HSE06 on r2SCAN geometries predicts that an O atom (bonded to 2 Ga and 1 Zn; 2.85 Å from the defect) at interstitial H (charge -1; as a hydroxyl; nearest metals Ga at 2.6 Å, Zn at 2.7 Å, Ga at 3.1 Å, Ga at 3.2 Å and Ga at 3.3 Å) in amorphous oxide of Ga and Zn in the atomic ratio 5:1 (remark: such values missed their lab check; a learned potential made the glass; metals trap two of the electrons, and in HSE06 such forms are almost never as stable as charge +1; includes a lasting rearrangement of the glass) has a quadrupole coupling C_Q of ¹⁷O of 6.78 MHz.
LAK on r2SCAN geometries gives an O atom (bonded to 2 In and 1 Ga; to 2 In and 2 Ga without the defect; 2.44 Å from the defect) at interstitial H (charge -1; as H on metal; nearest metals Ga at 1.5 Å, In at 1.9 Å, In at 3.1 Å, Ga at 3.2 Å and Ga at 3.2 Å) in amorphous In-Ga oxide (In:Ga = 1:1) (remark: such values missed their lab check; a learned potential made the glass; usually not the lowest form at this charge) a quadrupole coupling C_Q of ¹⁷O of 5.13 MHz.
r2SCAN meta-GGA predicts that an O atom (bonded to 3 In at 2.06 to 2.18 Å) (the higher in coupling of 2 such) in amorphous In-Ga-Zn oxide (In:Ga:Zn = 10:1:1) (defect-free, quenched sample 1) (remark: such values missed their lab check; a learned potential made the glass) has a quadrupole coupling C_Q of ¹⁷O of 5.94 MHz and a field-gradient asymmetry η of 0.52.
r2SCAN with semicore states gives an O atom (bonded to 4 In at 2.09 to 2.22 Å) in amorphous In-Ga-Zn oxide (In:Ga:Zn = 2:2:1) (defect-free, quenched sample 8) (remark: such values missed their lab check; a learned potential made the glass) a quadrupole coupling C_Q of ¹⁷O of 1.31 MHz.
r2SCAN with semicore states predicts that an O atom (bonded to 1 In and 3 Zn at 1.96 to 2.15 Å) in a-InGaZnO<sub>4</sub> at a low density of 4.75 g/cm³ (defect-free, quenched sample 6) (remark: such values missed their lab check; a learned potential made the glass) has a quadrupole coupling C_Q of ¹⁷O of -1.73 MHz.
HSE06 on r2SCAN geometries predicts that an O atom (bonded to 1 In, 1 Ga and 2 Zn; 3.80 Å from the defect) at interstitial H (charge +1; as a hydroxyl; nearest metals Ga at 2.4 Å, Zn at 2.5 Å, In at 2.5 Å, Zn at 2.7 Å and In at 2.7 Å) in amorphous indium gallium zinc oxide with an atomic ratio of In:Ga:Zn = 4:2:3 (remark: such values missed their lab check; a learned potential made the glass) has a quadrupole coupling C_Q of ¹⁷O of 2.60 MHz.
HSE06 on r2SCAN geometries gives an O atom (bonded to 1 In, 1 Ga and 2 Zn; 3.90 Å from the defect) at an O vacancy holding two H (charge 0; as two H on metals; the missing O was bonded to 2 Ga and 1 Zn; nearest metals Zn at 1.9 Å, Ga at 1.9 Å, Ga at 2.1 Å, Ga at 3.0 Å and Ga at 3.1 Å) in amorphous indium gallium zinc oxide with an atomic ratio of In:Ga:Zn = 1:1:4 (remark: such values missed their lab check; a learned potential made the glass; includes a lasting rearrangement of the glass) a quadrupole coupling C_Q of ¹⁷O of -1.63 MHz.
r2SCAN meta-GGA predicts that an O atom (bonded to 1 In and 3 Zn; 3.93 Å from the defect) at an O vacancy (charge +2; the missing O was bonded to 4 In; nearest metals In at 2.2 Å, In at 2.4 Å, In at 2.4 Å, In at 2.4 Å and Zn at 3.6 Å) in amorphous indium gallium zinc oxide with an atomic ratio of In:Ga:Zn = 5:1:3 (remark: such values missed their lab check; a learned potential made the glass; the sign means little, as η is near 1) has a quadrupole coupling C_Q of ¹⁷O of 2.10 MHz and a field-gradient asymmetry η of 0.95.